Formula & Symmetry & System & Method & Remark & Substitution energy [eV] \\
\hline
HfTaC2 & No. 166 & chlorine atom occupying a carbon lattice site, 1-in-14 replacement & DFT-PBE & - & 2.3 \\
tetragonal WSi2 & - & molybdenum atom occupying a tungsten lattice site, 1-in-9 replacement & MACE-MPA-0 (machine-learned potential) & - & -0.4 \\
alpha-GeTe & - & aluminum atom occupying a germanium lattice site, 1-in-16 replacement & DFT-r2SCAN & doubtful: it includes the strain energy of another functional's geometry & -0.2 \\
ordered Sc0.6In0.4N & No. 12 & oxygen atom occupying a nitrogen lattice site (site 1 of 3), 1-in-15 replacement & LAK & doubtful: it includes the strain energy of another functional's geometry & -2.1 \\